DFT results

1. SrMnSbF (No. 129), +0.75% biaxial strain in the (001) plane: r²SCAN a-axis length 4.358 Å, c-axis lattice parameter 9.401 Å, ρ 5.271 g/cm³, mean nearest-neighbor separation 2.636 Å, shortest bond length from Mn to its first coordination sphere 2.747 Å, longest center-to-vertex distance in the Mn coordination polyhedron 3.081 Å
2. TaVS5 (No. 107), at 2 GPa: MACE-MPA-0 (machine-learned potential) (remark: doubtful: it relaxed to a cell whose proportions differ from the given one's by over 8%) cell volume per atom 31.3 Å^3/atom
3. IrRhAl2 (No. 123), +2% biaxial strain in the (001) plane: PET-OMat-S (machine-learned potential) strain-induced change in total energy 11.15 meV/atom, mean in-plane normal stress in the tension-positive convention 6.671 GPa
4. BaPbSn2O6 (No. 123), +1% uniaxial strain along [100]: HSE06@PBE calculated min. direct gap 3.533 eV
5. ordered Cd0.5Zn0.5S (No. 156), -1.2% biaxial strain in the (0001) plane: HSE06 calculated min. direct gap 2.420 eV
6. MoCoCu2 (No. 38), +3% uniaxial strain along [100]: GGA-PBE a-axis length 4.423 Å, lattice parameter b 5.117 Å, c-axis lattice parameter 9.064 Å, ρ 9.131 g/cm³, mean nearest-neighbor separation 2.528 Å, shortest bond length from Co to its first coordination sphere 2.559 Å
7. Fe2SeTe (P4mm), -3.6% biaxial strain in the (001) plane: r2SCAN+rVV10 magnetic moment per atom 1.17 Bohr magnetons per atom
8. YFe2 (P63/mmc), +2.25% biaxial strain in the (0001) plane, other dimensions held: GGA-PBEsol electronic density of states near the Fermi level (within about 0.4 eV) 1.059 states/eV per atom, spin polarization around the Fermi energy -21.53 %, highest spin moment of any atom 1.903 μ_B, strain-induced change in total energy 10.97 meV/atom, mean in-plane normal stress in the tension-positive convention 4.533 GPa; vs expt.: unstrained YFe2 (cubic, Fd-3m): ordered moment 1.77 μB (for Fe, from net magnetization and neutron Y moment)
9. NbW5IrPt (No. 25): TPSS electronic density of states near the Fermi level (within about 0.2 eV) 1.056 states/eV per atom
10. Li2NbBiO6 (R3): mBJ mh* (harmonic average over directions) 3.050 m0
11. ordered Sn0.5Ge0.5Se (No. 26): rVV10 longest center-to-vertex distance in the Se coordination polyhedron 2.872 Å
12. WSSe, sheet, +2.4% biaxial strain in its plane: HSE06@PBE calculated Eg 1.92 eV
13. Ni3Cu3Sn2 (No. 38), +1.2% biaxial strain in the (100) plane: GGA-PBE a-axis length 4.263 Å, lattice parameter b 5.515 Å, c-axis lattice parameter 9.471 Å, ρ 9.012 g/cm³, mean nearest-neighbor separation 2.592 Å, shortest bond length from Ni to its first coordination sphere 2.594 Å
14. InB2N3, 2D sheet: LDA calculated Eg 3.36 eV
15. NaMgAs (No. 129), +2.4% biaxial strain in the (001) plane, other dimensions held: GGA-PBE (remark: doubtful) frequency of the lowest Γ-point optical mode (negative values denote imaginary frequencies) 52.52 cm⁻¹
16. Pb2ZrGeN4 (Cm), -3% biaxial strain in the (100) plane: PET-MAD-S 1.6 (machine-learned potential) cell volume per atom 16.0 Å^3/atom